Formula & Space group & Functional & Remark & Enthalpy of formation [eV per atom] \\
\hline
Ga4InPAs4 & R3m, No. 160 & LDA & doubtful: it includes the strain energy of another functional's geometry & -0.29 \\
Ti2WSi2C5 & R3m, No. 160 & LDA & doubtful: it includes the strain energy of another functional's geometry & 0.07 \\
ordered Mg0.5Hg0.5S & Pmc21, No. 26 & SevenNet-0+D3(BJ) (machine-learned potential) & - & -0.82 \\
Ga4In4Mg & I4/mmm, No. 139 & LDA & doubtful: it includes the strain energy of another functional's geometry & 0.03 \\
Mg5CaSe6 & C2/m, No. 12 & HSE06 & - & -1.52 \\
Y6SiS5 & C2/m, No. 12 & r²SCAN & - & -2.12 \\
In5AgMg4 & P4/mmm, No. 123 & r2SCAN+SOC & doubtful: it includes the strain energy of another functional's geometry & -0.11 \\
Ga2Rh2Ge & P-3m1, No. 164 & LDA & doubtful: it includes the strain energy of another functional's geometry & -0.51 \\
SnZnO3 & R-3c, No. 167 & MACE-MPA-0 (machine-learned potential) & - & -1.66 \\
RbCsH2Br4 & I422, No. 97 & PET-OMat-S (machine-learned potential) & - & -1.17 \\
AlPd2Y3 & P4/mmm, No. 123 & AM05 & doubtful: it includes the strain energy of another functional's geometry & -0.70 \\
Al4Ga2InSc3N10 & C2, No. 5 & HSE06 & - & -1.20 \\
TaGaO4 & Pbcn, No. 60 & r²SCAN & - & -2.67 \\
In2CuAu3Sn3 & P3m1 & r²SCAN & - & -0.12 \\
TiSi4C5 & Cm, No. 8 & SevenNet-l3i5+D3(BJ) (machine-learned potential) & - & -0.25 \\
In2PtCu3Ce4 & Amm2, No. 38 & PBEsol & - & -0.39 \\